Calculated properties

Crystal; Symmetry; Theory; Computed band gap [eV]
HfZrSn; No. 129; HSEsol; 0.0
Ca2NF; No. 227; HSE06; 3.0